Computed values

TASK gives a Zn vacancy with added H near the interface of amorphous HfO2 on amorphous InGaZn4O7 (2.2 Å into the amorphous InGaZn4O7 from interface 1) (remark: one site in one model; a metastable level in HSE06; the glass itself may hold the carrier; the passivant doesn't stay bonded at the defect; the defect moves or rebonds away from this site; includes a wider rearrangement of the stack; the same calculation in HSE06 missed its lab check) an ε(+2/+1) − E_VBM, a-InGaZn4O7 of 0.42 eV.
HISS predicts that an O vacancy with added 2 H near the interface of amorphous Al2O3 on amorphous InGaZn4O7 (6.4 Å into the amorphous InGaZn4O7 from interface 1) (remark: one site in one model; one charge is only metastable; the glass itself may hold the carrier; the passivant doesn't stay bonded at the defect; a nearby site is lower; a lower state of another sort isn't counted; includes a wider rearrangement of the stack; the same calculation in HSE06 missed its lab check) has an ε(+2/+1) − E_VBM, a-InGaZn4O7 of 4.34 eV.